Crystal  Symmetry  Functional  Hyperbolic spectral bandwidth Δ(ħω) [eV]  Interband ε2 averaged over 800–2500 nm
CaLaSeS  R3m  r2SCAN+rVV10  0.00  3.7
hexagonal Mg3PdCu2In3  P-62m, no. 189  r²SCAN  0.00  65
SrY4Ag5  P4/mmm  r²SCAN  0.00  28
monoclinic Cs2Cu2AuBr6  C2/m, no. 12  r2SCAN+rVV10  0.31  2.4